Calculated properties

Crystal	Case	Functional	Remark	Electron affinity [eV]
ZrHfS2Se2	2D form, strained +2% along both in-plane axes	PBE	-	5.21
Ge2NBr	2D form, using the Ge2NI cell parameters	PW91	-	4.22
Sn2SiGeSe8	2D form, strained +2.4% along both in-plane axes	r2SCAN+rVV10	-	5.91
InSbSeTe2	2D form	LAK	-	4.72
HgCdBr4	2D form, +3.2% in-plane uniaxial strain perpendicular to the shortest lattice vector	HSE06@PBE	-	4.64
SnSiS2Se2	2D form, using the SnGeS2Se2 cell parameters	r²SCAN	doubtful	5.95
BiSbSTe2	2D form, strained -0.5% along both in-plane axes	revPBE	-	4.24
SiP	sheet	r²SCAN	-	3.89
SrPbPI	sheet	PBEsol	doubtful	4.96
Au2HgSiS4	2D form	r²SCAN	-	4.50
Zr3S2Se4	sheet, on the lattice of Sn3S2Se4	PBE	doubtful	5.06
Ga3Se2S	2D form	PBE	-	3.95
MoWSeS2Te	2D form, ε = +1.6% along the shortest lattice translation, zero transverse strain	HSE06@PBE	doubtful	4.13
ScBiSeTe2	2D form	HSE06	-	4.37
HfTeS2	2D form	r²SCAN	-	4.88
WSSe	2D form, strained +1.5% along both in-plane axes	rSCAN	doubtful	3.81
Bi2Br3I3	sheet, +2.4% uniaxial strain in its plane, at right angles to a shortest lattice vector	r²SCAN	doubtful	4.07
GaInS2	2D form	PBE	doubtful	4.44
ZrSnS4	sheet, on the lattice of ZrSnSe4	PBEsol	-	6.33
Bi3Tl2Pt4Cl3	2D form	PBE	doubtful	3.69
InTe (indium(II) telluride)	2D form	PBEsol	-	3.81
VOCl (vanadium oxymonochloride)	2D form, strained -1% along both in-plane axes	r2SCAN+rVV10	-	5.55
NbSI2	sheet	PBEsol	doubtful	4.77
PtZrSn2S4Se4	2D form	PBE0@PBE	-	4.95